First-principles data

Compound & Space group & Theory & Theoretical bandgap energy [eV] \\
\hline
Ca(SH)$_2$ & P-3m1 & HSE & 4.5 \\